With r²SCAN, we obtain for a Pt-for-Pd substitution (site 2 of 3) in Ba2Pd4SbBi3 (C222) (sublattice concentration 1/12) (remark: doubtful: it includes the strain energy of another functional's geometry) a substitution energy of 0.1 eV.